## the reaction N2H4* → 2 NH2* on Mo(110) precovered with 1.1 PhMe per nm², 1.75 nm² cell
r2SCAN+rVV10//rev-vdW-DF2 results
remark: the same calculation in rev-vdW-DF2 missed its lab check on clean surfaces' barriers; any barrier to entering the layer is left out
apparent activation barrier, referenced to the gas-phase reactant: -1.27 eV

## CH₃CH₂OH* decomposition to CH₂CH₂OH* + H* over Ir(111) in the presence of coadsorbed ethylcyclopentadienyl (EtCp) at 1.9 nm⁻², 1.61 nm² cell
optB88-vdW//rev-vdW-DF2 results
remark: the same calculation in rev-vdW-DF2 missed its lab check on clean surfaces' barriers; any barrier to entering the layer is left out
apparent activation barrier, referenced to the gas-phase reactant: 0.21 eV

## reaction Rh(C2H4)2(Cp)* → Rh(cyclo[CCHCHCHCH])(C2H4)2* + H* on Rh(111) precovered with 7.6 CO per nm², 1.57 nm² cell
RPBE//rev-vdW-DF2 results
remark: any barrier to entering the layer is left out
apparent activation barrier, referenced to the gas-phase reactant: 1.23 eV

## the reaction Ru(EtCp)(dmpd)* → Ru(dmpd)* + (EtCp)* on Ru(0001) precovered with 1.3 dmpd per nm², 1.59 nm² cell, dmpd: 2,4-dimethylpentadienyl
RPBE//rev-vdW-DF2 results
remark: the path may rise further; a lower path may have been missed; only an estimate, as no saddle converged
apparent activation barrier, referenced to the gas-phase reactant: 3.99 eV